crystal	symmetry	case	method	remark	result
ZrPd2Al5	I4/mmm	-	EAM (force field)	doubtful: it relaxed to a cell whose proportions differ from the given one's by over 8%; without LO-TO splitting	highest zone-center phonon 282 cm-1
MgAlB$_{4}$	P6/mmm	Tl-for-Al substitution, 1 in 4	r2SCAN meta-GGA	doubtful	substitution energy 5.63 eV
ScAgZnAl	F-43m	-	SevenNet-0 (machine-learned potential)	-	volume 17.4 Å³/atom
SnH$_{2}$F$_{2}$	P2$_{1}$	-	rVV10	-	hole mass (harmonic mean over directions) 1.391 m_e
Mg$_{2}$Ga	P31c	-	DFT (PBEsol)	-	density of states within about 0.4 eV of the Fermi level 0.342 states/eV per atom
K2NiF4-type K$_{2}$CoF$_{4}$ (001)	I4/mmm	13.0 Å film	MS-B86bl	-	magnetic moment 0.43 μB/atom
Ca$_{2}$Au$_{3}$InAl$_{4}$	P-4m2	Ge-for-In substitution, 1 in 4	WC	-	density of states within about 0.4 eV of the Fermi level 0.397 states/eV per atom
SrCaNi$_{4}$F$_{12}$	C2/m	-	DD-RSH-CAM	-	theoretical band gap 11.09 eV